| compound | symmetry | case | functional | result |
|---|---|---|---|---|
| AlB2-type CrB2 | - | P substituting for B, 6.25% P doping | BEEF-vdW | average DOS within approximately ±0.4 eV of the Fermi level 0.605 states/eV per atom; near-EF spin polarization 44.04 %; net spin magnetic moment per cell 14.77 Bohr magnetons; largest local spin magnetic moment μ_spin 1.861 Bohr magnetons |
| HfZr2C3 | P-3m1 | (10-10) surface, 11.4 Å film | MACE-MPA-0 (machine-learned potential) | specific surface energy 3.43 J m⁻² |
| Al1 Ga2 Hf2 W1 | C2/m | - | DFT (r2SCAN) | average DOS within approximately ±0.4 eV of the Fermi level 0.504 states/eV per atom; GH 98.84 GPa; Young's modulus (Voigt–Reuss–Hill average) 245.2 GPa; mixing enthalpy with respect to R-3m Hf2WAl3 and R-3m Hf2WGa3 -9.976 meV per atom; Poisson's ratio (Voigt–Reuss–Hill average) 0.241; longitudinal wave speed cL in a polycrystal 5.029 km s⁻¹ |
| C5 Cr1 Ti3 Zr1 | R3m | neutral missing Zr atom, 40 atoms per supercell | PBEsol+DMFT | maximum PM-phase persistent d-shell moment 0.367 Bohr magnetons; maximum instantaneous local moment of a d shell 1.911 Bohr magnetons |
| Sn2Si6C7Ge | Cm | B substituting for C (site 2 of 7), 1 in 14 | DFT (r2SCAN) | lattice constant a 22.58 Å; lattice constant b 3.241 Å; cell parameter along the c axis 5.823 Å; mean dopant-site bond length (CN = 4) 2.022 Å; per-atom volume change ΔV/V0 0.784 % |
| Ga4 Tb1 Ti2(101) surface | I4/mmm | film 4.2 angstroms in thickness | PET-OMat-S (machine-learned potential) | specific surface energy 1.26 J m⁻² |
| Ca1 Cu12 | C2/m | - | hybrid DFT (HSE06) | average DOS within approximately ±0.4 eV of the Fermi level 0.237 states/eV per atom |
| HfIn2 | P4/mmm | neutral C interstitial, 24-atom cell | hybrid DFT (HSE06) | average DOS within approximately ±0.4 eV of the Fermi level 0.484 states/eV per atom |